{"formula": "α-cristobalite SiO₂(101) slab with single (Q3) silanols at a coverage of 4.9 nm⁻²", "case": "O atom (in C9H17N2O3Zr; bonded to H and O; accepting an H bond from O, donating an H bond to O) of the adsorbed product of the step O-Zr(C5H5)(NMe2)2* + O3 → O-Zr(C5H5)(NMe2)(NMeCH2-OOOH)* (earlier: ZrCp(NMe2)3 binds at O-H and loses NMe2 as HNMe2), coverage 0.61 × 10¹⁴ cm⁻²", "xc": "r2SCAN ΔSCF on r2SCAN+rVV10 geometries", "remark": "its lab check passed, but had no case like this; the product may have lower forms", "initial-state term of ΔEB(O 1s) relative to the substrate line [eV]": 1.46}
{"formula": "(1̄11)-oriented monoclinic HfO₂ after surface hydroxylation (2.3 × 10¹⁴ terminal and 2.3 × 10¹⁴ bridging OH groups/cm²)", "case": "O atom (bonded to C, and to Hf of the surface; O-C 1.18 Å, O-surface Hf 2.43 Å) of intact adsorbed CoCp(CO)2, coverage 0.76 × 10¹⁴ cm⁻²", "xc": "r2SCAN ΔSCF on r2SCAN+rVV10 geometries", "remark": "its lab check passed, but had no case like this; a bond of the surface opens", "initial-state term of ΔEB(O 1s) relative to the substrate line [eV]": 2.34}